compound & space group & functional & result \\
\hline
Zr6PdTe2 & P-62m & r2SCAN & imaginary part of the dielectric constant due to interband transitions at 3 eV 14; imaginary part of the dielectric constant due to interband transitions at 5 eV 7.8 \\
BaYAu2Ge2 & P-3m1 & r2SCAN & imaginary part of the dielectric constant due to interband transitions at 0.5 eV 22; imaginary part of the dielectric constant due to interband transitions at 0.75 eV 18; imaginary part of the dielectric constant due to interband transitions at 1 eV 20; imaginary part of the dielectric constant due to interband transitions at 1.25 eV 23; imaginary part of the dielectric constant due to interband transitions at 1.5 eV 19; imaginary part of the dielectric constant due to interband transitions at 2 eV 19 \\
Fe3Co & Cmme & r2SCAN & imaginary part of the dielectric constant due to interband transitions at 3 eV 14; imaginary part of the dielectric constant due to interband transitions at 5 eV 5.5 \\
YbAl2Si2 & P-3m1 & r2SCAN & imaginary part of the dielectric constant due to interband transitions at 0.5 eV 21; imaginary part of the dielectric constant due to interband transitions at 0.75 eV 15; imaginary part of the dielectric constant due to interband transitions at 1 eV 11; imaginary part of the dielectric constant due to interband transitions at 1.25 eV 9.7; imaginary part of the dielectric constant due to interband transitions at 1.5 eV 11; imaginary part of the dielectric constant due to interband transitions at 2 eV 13 \\
Cu$_{2}$Zn$_{3}$Ga & C2/m, #12 & r2SCAN & imaginary part of the dielectric constant due to interband transitions at 0.5 eV 57; imaginary part of the dielectric constant due to interband transitions at 0.75 eV 45; imaginary part of the dielectric constant due to interband transitions at 1 eV 36; imaginary part of the dielectric constant due to interband transitions at 1.25 eV 26; imaginary part of the dielectric constant due to interband transitions at 1.5 eV 22; imaginary part of the dielectric constant due to interband transitions at 2 eV 27 \\
Hf$_{2}$CuAu & P4mm, #99 & r2SCAN & imaginary part of the dielectric constant due to interband transitions at 3 eV 21; imaginary part of the dielectric constant due to interband transitions at 5 eV 8.5 \\
Zr4Si3Sb5 & P-4m2 & r2SCAN & imaginary part of the dielectric constant due to interband transitions at 0.5 eV 19; imaginary part of the dielectric constant due to interband transitions at 0.75 eV 18; imaginary part of the dielectric constant due to interband transitions at 1 eV 16; imaginary part of the dielectric constant due to interband transitions at 1.25 eV 15; imaginary part of the dielectric constant due to interband transitions at 1.5 eV 15; imaginary part of the dielectric constant due to interband transitions at 2 eV 21 \\
La$_{3}$Pd$_{3}$Al$_{8}$ & Immm, #71 & r2SCAN & imaginary part of the dielectric constant due to interband transitions at 0.5 eV 39; imaginary part of the dielectric constant due to interband transitions at 0.75 eV 40; imaginary part of the dielectric constant due to interband transitions at 1 eV 38; imaginary part of the dielectric constant due to interband transitions at 1.25 eV 36; imaginary part of the dielectric constant due to interband transitions at 1.5 eV 34; imaginary part of the dielectric constant due to interband transitions at 2 eV 26 \\
NbVW$_{2}$ & F$\bar{4}$3m, #216 & r2SCAN & imaginary part of the dielectric constant due to interband transitions at 0.5 eV 53; imaginary part of the dielectric constant due to interband transitions at 0.75 eV 29; imaginary part of the dielectric constant due to interband transitions at 1 eV 22; imaginary part of the dielectric constant due to interband transitions at 1.25 eV 25; imaginary part of the dielectric constant due to interband transitions at 1.5 eV 27; imaginary part of the dielectric constant due to interband transitions at 2 eV 24 \\
Hf$_{4}$ZnC$_{2}$Sb & P$\bar{6}$m2, #187 & r2SCAN & imaginary part of the dielectric constant due to interband transitions at 0.5 eV 78; imaginary part of the dielectric constant due to interband transitions at 0.75 eV 52; imaginary part of the dielectric constant due to interband transitions at 1 eV 35; imaginary part of the dielectric constant due to interband transitions at 1.25 eV 31; imaginary part of the dielectric constant due to interband transitions at 1.5 eV 22; imaginary part of the dielectric constant due to interband transitions at 2 eV 17 \\
Ba2BiSb2 & P4/mbm & r²SCAN+rVV10 & imaginary part of the dielectric constant due to interband transitions at 0.5 eV 18; imaginary part of the dielectric constant due to interband transitions at 0.75 eV 23; imaginary part of the dielectric constant due to interband transitions at 1 eV 30; imaginary part of the dielectric constant due to interband transitions at 1.25 eV 18; imaginary part of the dielectric constant due to interband transitions at 1.5 eV 12; imaginary part of the dielectric constant due to interband transitions at 2 eV 15 \\
SrCoGa$_{5}$ & P4/mmm, #123 & r2SCAN & imaginary part of the dielectric constant due to interband transitions at 3 eV 15; imaginary part of the dielectric constant due to interband transitions at 5 eV 5.2 \\